monoclinic Rb2Pu2VSe6 (C2/m) by r2SCAN+rVV10 → formation energy from the elements -1.51 eV/atom
TlGa2Cl8 (C2/m) by HSE06 → computed E_g 0.91 eV
triclinic Ba2Ir2As2N (P-1) by r²SCAN → real part of the relative permittivity at 633 nm 2.7, ε″(633 nm) 9.0
orthorhombic NaGaH4 (Cmcm) by r²SCAN → CBM effective mass 0.67 m₀
tetragonal Sr2MgNi3As4 (P-4m2) by r²SCAN → absorptive part of the interband relative permittivity at 0.5 eV 57, absorptive part of the interband relative permittivity at 0.75 eV 45, absorptive part of the interband relative permittivity at 1 eV 20, absorptive part of the interband relative permittivity at 1.25 eV 12, absorptive part of the interband relative permittivity at 1.5 eV 9.0, absorptive part of the interband relative permittivity at 2 eV 4.1
monoclinic NaBiZnTe3 (P21/m) by r2SCAN+rVV10 → minimum Zn–Te interatomic distance 2.64 Å, minimum Bi–Te interatomic distance 3.00 Å, minimum Na–Te interatomic distance 3.23 Å
orthorhombic Y3RuO7 (C2221) by r²SCAN → largest spin magnetic moment in an atom-centered sphere 1.56 μB, avg. spin splitting (VBM − 1 eV to VBM) 0.020 eV, mean spin splitting ⟨ΔE_s⟩ of the empty bands (lowest 1 eV) 0.008 eV, stabilization energy of the best altermagnetic state over the best competing magnetic state 1.4 meV per magnetic atom
monoclinic Mg5MnO6 (C2/m) by HSE06 → computed E_g 4.26 eV